Calculated properties

Ni$_{2}$Cu$_{13}$ (space group P$\bar{1}$), (001) surface, 13.9 Å thick film by HISS -> calculated VBM–CBM gap 0.0 eV
TaCuZn$_{2}$ (space group P4/mmm) by DFT-HSE06 -> calculated VBM–CBM gap 0.0 eV
Ta2Fe3Co (space group P63/mmc), (10-10) surface, 12.2 Å film by HSE03 -> calculated VBM–CBM gap 0.0 eV
CdCl2-type cadmium dibromide (space group R$\bar{3}$m), 2D sheet, number of layers: 1 by HSE06@PBE -> calculated VBM–CBM gap 4.4 eV; vs expt.: bulk CdBr2 (R-3m): band gap 4.5 eV